Q: What does HSE06 give for a Fe interstitial defect ($\mathrm{Fe_{i}}$) in zinc-blende boron monoarsenide (charge +1, 3 unpaired electrons) (remark: its small supercell probably lowers the symmetry; rough, as its electronic state depends on the k-points)?
A: The distance between Fe and its nearest As neighbour is 2.43 angstrom, the k$_{stretch}$(Fe–As) for the nearest As is 5.2 eV/Å², the Fe–As distance (2nd to 3rd nearest As atoms) is 2.48 angstrom, the Fe–As stretching force constant for the 2nd to 3rd nearest As atoms is 5.7 eV/Å², the Fe–As distance (4th to 5th nearest As atoms) is 2.49 angstrom and the radial spring constant between iron and the 4th to 5th closest arsenic atoms is 4.5 eV/Å².